| formula | space group | case | method | ΔV/V [%] |
|---|---|---|---|---|
| TiC | P6$_{3}$/mmc | pressurized to 2 GPa | DFT (r2SCAN) | -0.823 |
| SnCdPb$_{2}$Te$_{4}$ | R3m | pressurized to 1.5 GPa | hybrid DFT (HSE06) | -3.033 |
| AgCuTiF$_{8}$ | P3m1 | pressurized to 12 GPa | DFT (r2SCAN) | -9.539 |
| Al$_{3}$AgTi | P3m1 | pressurized to 10 GPa | DFT (r2SCAN) | -8.357 |
| B6NP4As | P3m1 | at 2.5 GPa | hybrid DFT (HSE06) | -1.329 |
| chalcopyrite GaAgSe$_{2}$ | I$\bar{4}$2d | pressurized to 1 GPa | hybrid DFT (HSE06) | -1.731 |
| WNb$_{2}$Hf$_{2}$C$_{5}$ | R3m | pressurized to 1.5 GPa | DFT (r2SCAN) | -0.498 |
| CuLu$_{3}$GeS$_{7}$ | P6$_{3}$ | pressurized to 2.5 GPa | hybrid DFT (HSE06) | -3.810 |